First-principles data

According to PBEsol+DMFT, ZrIrCo4 (No. 216) (+1% strain applied along the [001] axis) has a long-time d-shell moment in the paramagnet (maximum over sites) of 0.669 μB, a largest unscreened (instantaneous) d-shell local moment of 1.561 μB and a mass enhancement m*/m of 1.911.

At the r2SCAN level, Au5Al2 (No. 139) (at 2.5 GPa) shows a density of states within about 0.2 eV of the Fermi energy of 0.252 states/eV per atom.

According to mBEEF, Sn2GeSSe5 (No. 156) has a m_h* (harmonic average over directions) of 0.612 mₑ.

According to r2SCAN, Ba2CdS3 (Pnma) (+1.8% shear strain between [100] and [001]) has a strain energy per atom of 0.732 meV per atom and a tangential stress of 0.456 GPa.